When C₇H₈O₂Te (#2) is calculated with rVV10, the minimum optical phonon frequency ω_min at the Γ point (imaginary modes negative) is 29.56 cm⁻¹.
We ran DFT-PBEsol on CdNaBr₃ (#148) and found that its static dielectric constant is 8.1.
When Ti₅Co₄Nb (#123) is calculated with DFT-HSE06 (remark: doubtful), the calculated band-gap energy is 0.00 eV.
When Sn₅Se₄ (#87) is calculated with DFT-r2SCAN, the density is 5.544 g/cm3, the average distance from each atom to its closest neighbor is 2.774 Å, the cell parameter a is 11.47 Å, the unit cell dimension c is 4.138 Å and the average distance from the Sn site to its first coordination shell is 3.334 Å.
When α-oxygen (at 4.5 GPa) is calculated with DFT (LDA), the largest local spin magnetic moment μ_spin is 1.000 μB.
When AlCr₂ScO₆ (#146) is calculated with PBEsol+U, the largest local spin magnetic moment μ_spin is 2.925 μB.
When MoCrSrO₆ (#8) is calculated with r2SCAN-L, the density of states N(E) averaged over approximately EF ± 0.2 eV is 0.395 states/eV per atom, the near-EF spin polarization is 100 % and the largest local spin magnetic moment μ_spin is 1.371 μB.
When Sr6Pt2Au (P-31m) (-2.4% biaxial strain in the (0001) plane) is calculated with DFT-r2SCAN, the cell parameter a is 7.349 Å, the unit cell dimension c is 7.303 Å, the density is 5.410 g/cm3, the average distance from each atom to its closest neighbor is 3.006 Å, the shortest Sr–neighbor distance in the first coordination shell is 2.989 Å and the longest Sr–neighbour distance in the first coordination sphere is 3.139 Å.
We ran DFT-PBEsol on Mn3ZnC2 (P63/mmc) (spins ferromagnetic) and found that its ΔHf is -0.06 eV per atom.
When Cu2MnHfS4 (Fmm2) is calculated with PBEsol+U, the largest local spin magnetic moment μ_spin is 4.461 μB.
We ran DFT (LDA) on Mo₆CrNb (#123) and found that its calculated band-gap energy is 0.00 eV.
We ran OFR2 on Ge₄STe₃ (#160) (+1% biaxial strain in (0001), no Poisson relaxation) and found that its calculated smallest direct gap is 0.219 eV.
We ran DFT-PBEsol on TaBiS₄ (#52) and found that its cell volume per atom is 22.8 A^3/atom.
We ran SevenNet-l3i5 (machine-learned potential) on Mo6C5 (C2/m) (remark: without LO-TO splitting) and found that its highest optical phonon frequency at Γ is 614 cm⁻¹.
When Al₅N₃PAs (#160) is calculated with PET-OMAD-S (machine-learned potential), the cell volume per atom is 14.2 A^3/atom.
We ran DFT-r2SCAN on AgCoBa₂N (#123) and found that its cell volume per atom is 23.7 A^3/atom.